Computed values

At the BLYP level, Ta3Al5 (Pmmm) (+2.4% biaxial strain in the (010) plane) shows a calculated band gap E_g of 0.00 eV.
According to GW (G0W0@PBEsol), trigonal TlAuSnF6 (P3m1) has a calculated band gap E_g of 3.80 eV.